Sr2CdUO6 (#14), calculated at 300 K by r2SCAN => wavenumber below which vibrational modes carry 50% of the heat current 50 1/cm, wavenumber below which vibrational modes carry 90% of the heat current 416 1/cm
aragonite-type LaBO3, calculated at 300 K by r2SCAN => wavenumber below which vibrational modes carry 50% of the heat current 66 1/cm, wavenumber below which vibrational modes carry 90% of the heat current 212 1/cm
SbTeSe (C2/m), at 300 K by r²SCAN+rVV10 => wavenumber below which vibrational modes carry 50% of the heat current 26 1/cm, wavenumber below which vibrational modes carry 90% of the heat current 67 1/cm
Ba2CoNbO6 (#139), calculated at 600 K by r²SCAN+U => wavenumber below which vibrational modes carry 50% of the heat current 89 1/cm, wavenumber below which vibrational modes carry 90% of the heat current 276 1/cm
Ba2SnBiAs (#11), calculated at 300 K by r²SCAN+rVV10 => wavenumber below which vibrational modes carry 50% of the heat current 20 1/cm, wavenumber below which vibrational modes carry 90% of the heat current 81 1/cm
ZrAs2O7 (#15), calculated at 300 K by r2SCAN => wavenumber below which vibrational modes carry 50% of the heat current 56 1/cm, wavenumber below which vibrational modes carry 90% of the heat current 200 1/cm
Ca3MnO4 (C2/m), at 300 K by r²SCAN+U => wavenumber below which vibrational modes carry 50% of the heat current 94 1/cm, wavenumber below which vibrational modes carry 90% of the heat current 313 1/cm
K2Al(SO4)F3 (#60), calculated at 300 K by r2SCAN => wavenumber below which vibrational modes carry 50% of the heat current 77 1/cm, wavenumber below which vibrational modes carry 90% of the heat current 480 1/cm
BaMnO2Se (#63), calculated at 300 K by r2SCAN => wavenumber below which vibrational modes carry 50% of the heat current 74 1/cm, wavenumber below which vibrational modes carry 90% of the heat current 288 1/cm
Al2SnTe (I-42d), at 600 K by r²SCAN+rVV10 => wavenumber below which vibrational modes carry 50% of the heat current 37 1/cm, wavenumber below which vibrational modes carry 90% of the heat current 82 1/cm
rock-salt BaTe (Fm-3m), at 600 K by r²SCAN+rVV10 => wavenumber below which vibrational modes carry 50% of the heat current 53 1/cm, wavenumber below which vibrational modes carry 90% of the heat current 85 1/cm
alpha-Zr, calculated at 600 K by r2SCAN => wavenumber below which vibrational modes carry 50% of the heat current 111 1/cm, wavenumber below which vibrational modes carry 90% of the heat current 149 1/cm
MnF2 (Pa-3), at 300 K by r²SCAN+U => wavenumber below which vibrational modes carry 50% of the heat current 84 1/cm, wavenumber below which vibrational modes carry 90% of the heat current 200 1/cm
TcO2 (#14), calculated at 600 K by r2SCAN => wavenumber below which vibrational modes carry 50% of the heat current 103 1/cm, wavenumber below which vibrational modes carry 90% of the heat current 243 1/cm
SrMg2Ga2N4 (#8), calculated at 300 K by r2SCAN => wavenumber below which vibrational modes carry 50% of the heat current 72 1/cm, wavenumber below which vibrational modes carry 90% of the heat current 264 1/cm
Ba3LaBiS6 (#167), calculated at 600 K by r²SCAN+rVV10 => wavenumber below which vibrational modes carry 50% of the heat current 34 1/cm, wavenumber below which vibrational modes carry 90% of the heat current 113 1/cm
ZnSiTeO6 (P-31c), at 300 K by r2SCAN => wavenumber below which vibrational modes carry 50% of the heat current 79 1/cm, wavenumber below which vibrational modes carry 90% of the heat current 303 1/cm
orthorhombic BaSi2 (#62), calculated at 300 K by r2SCAN => wavenumber below which vibrational modes carry 50% of the heat current 32 1/cm, wavenumber below which vibrational modes carry 90% of the heat current 76 1/cm
Cs3Nb2Br9 (#194), calculated at 300 K by r²SCAN+rVV10 => wavenumber below which vibrational modes carry 50% of the heat current 21 1/cm, wavenumber below which vibrational modes carry 90% of the heat current 199 1/cm
BaCu2Si2O7 (Pnma), at 600 K by r2SCAN => wavenumber below which vibrational modes carry 50% of the heat current 56 1/cm, wavenumber below which vibrational modes carry 90% of the heat current 287 1/cm
ZnSe, calculated at 300 K by r2SCAN => wavenumber below which vibrational modes carry 50% of the heat current 48 1/cm, wavenumber below which vibrational modes carry 90% of the heat current 103 1/cm
BaVO3Cl (Pnma), at 600 K by r2SCAN => wavenumber below which vibrational modes carry 50% of the heat current 140 1/cm, wavenumber below which vibrational modes carry 90% of the heat current 557 1/cm
Tl2Nb3Br9 (C2/m), at 300 K by r²SCAN+rVV10 => wavenumber below which vibrational modes carry 50% of the heat current 16 1/cm, wavenumber below which vibrational modes carry 90% of the heat current 40 1/cm
NiV2O6 (#15), calculated at 600 K by r²SCAN+U => wavenumber below which vibrational modes carry 50% of the heat current 83 1/cm, wavenumber below which vibrational modes carry 90% of the heat current 749 1/cm
CuScOS (#166), calculated at 300 K by r2SCAN => wavenumber below which vibrational modes carry 50% of the heat current 65 1/cm, wavenumber below which vibrational modes carry 90% of the heat current 273 1/cm
L12 TaRh3, calculated at 300 K by r2SCAN => wavenumber below which vibrational modes carry 50% of the heat current 125 1/cm, wavenumber below which vibrational modes carry 90% of the heat current 183 1/cm
KNa2Sb (Fm-3m), at 300 K by r²SCAN+rVV10 => wavenumber below which vibrational modes carry 50% of the heat current 51 1/cm, wavenumber below which vibrational modes carry 90% of the heat current 127 1/cm
Bi2MnTe4 (R-3m), at 300 K by r²SCAN+rVV10 => wavenumber below which vibrational modes carry 50% of the heat current 31 1/cm, wavenumber below which vibrational modes carry 90% of the heat current 82 1/cm
Ba3AgBiO6 (R-3c), at 300 K by r2SCAN => wavenumber below which vibrational modes carry 50% of the heat current 37 1/cm, wavenumber below which vibrational modes carry 90% of the heat current 179 1/cm
MnInO3 (P63cm), at 600 K by r²SCAN+U => wavenumber below which vibrational modes carry 50% of the heat current 61 1/cm, wavenumber below which vibrational modes carry 90% of the heat current 223 1/cm
AgInGeS4 (#82), calculated at 600 K by r²SCAN+rVV10 => wavenumber below which vibrational modes carry 50% of the heat current 26 1/cm, wavenumber below which vibrational modes carry 90% of the heat current 76 1/cm
Ti8CN7 (#225), calculated at 600 K by r2SCAN => wavenumber below which vibrational modes carry 50% of the heat current 142 1/cm, wavenumber below which vibrational modes carry 90% of the heat current 213 1/cm